r2SCAN+rVV10 gives orthorhombic Na₂Pb₂InBr₇ (space group Imm2, No. 44) an electric field gradient Vzz at In of 0.82 ×10²¹ V/m², an EFG asymmetry parameter η at the In site of 0.44, an abs(CQ) for In of 15.3 MHz and a position of the highest-frequency peak in the indium NQR spectrum of 2.51 MHz.

r2SCAN predicts that tetragonal Sr₂PtCu₃Sb₄ (space group P4̄m2, No. 115) has a wavelength of the dip in R(λ) of 570 nm and a reflectance at the dip of 34 %.

r2SCAN predicts that orthorhombic VIr (space group Cmcm, No. 63) has a density of states at the Fermi energy including spin-orbit interaction of 0.36 per eV per atom and a cohesive energy Ec including the spin-orbit interaction of 6.10 eV/atom.

r2SCAN+U gives tetragonal Ag₂VF₆ (space group P4₂/mnm, No. 136) a maximum spin moment within an atomic sphere of 0.79 Bohr magnetons, a mean spin-splitting energy over the uppermost 1 eV of the occupied bands of 0.017 eV, an avg. spin splitting (CBM to CBM + 1 eV) of 0.010 eV and an energy difference E_non-AM − EAM between the most stable non-altermagnetic and altermagnetic orders of 0.1 meV per magnetic atom.

r2SCAN+rVV10 predicts that monoclinic NaIrH₂Cl₈ (space group C2/m, No. 12) has an avg. spin mag. moment per Ir (own + induced) of 2 Bohr magnetons.

r2SCAN predicts that monoclinic SnTa₂O₆ (space group C2/c, No. 15) has a pressure coefficient of the band gap dE_g/dP of -25.8 meV/GPa, a calculated band gap volume deformation potential of 3.10 eV, a calculated logarithmic volume derivative of the minimum direct bandgap of 3.27 eV and an incompressibility K of 120 GPa.

r2SCAN predicts that Sr3NbO6 (space group P21/c) has an avg. Bader charge (Sr) of 1.61 e, an avg. Bader charge (Nb) of 2.87 e and an avg. Bader charge (O) of -1.28 e.

r2SCAN+rVV10 predicts that monoclinic V₃MoS₈ (space group Cm, No. 8) (remark: metallic, and in good metals electrons carry most of the heat) has a bulk-to-shear modulus ratio of 1.57, a longitudinal sound velocity of 4.94 km/s, a shear-wave speed cs of 2.90 km/s, a Debye sound velocity vD of 3.21 km/s, a ΘD of 368 K and a minimal lattice thermal conductivity (k_min) of 0.88 W/(m·K).

r2SCAN predicts that orthorhombic CaFeZr₂N₄ (space group Cmcm, No. 63) has an electric field gradient Vzz at Zr of 2.12 ×10²¹ V/m², an EFG asymmetry parameter η at the Zr site of 0.44, an abs(CQ) for Zr of 9.04 MHz and a position of the highest-frequency peak in the zirconium NQR spectrum of 2.62 MHz.

r2SCAN predicts that monoclinic Y₃RuSn₃ (space group C2/m, No. 12) has a density of states at the Fermi energy including spin-orbit interaction of 0.64 per eV per atom.

r2SCAN+rVV10 gives tetradymite-type Hf₂PTe₂ (space group R3̄m, No. 166) a density of electronic states at εF of 0.29 per eV per atom.

r2SCAN+rVV10 gives triclinic C₁₆H₁₈CuN₄O₁₂ (space group P1̄, No. 2) a pressure coefficient of the band gap dE_g/dP of -64.3 meV/GPa, a calculated band gap volume deformation potential of 1.28 eV, a calculated logarithmic volume derivative of the minimum direct bandgap of 1.37 eV and an incompressibility K of 19.9 GPa.